MoCo4Pt (space group F-43m), +3% biaxial strain in the (001) plane by EAM (force field) -> energy relative to the unstrained cell 15.98 meV/atom, mean in-plane stress, positive in tension 6.447 GPa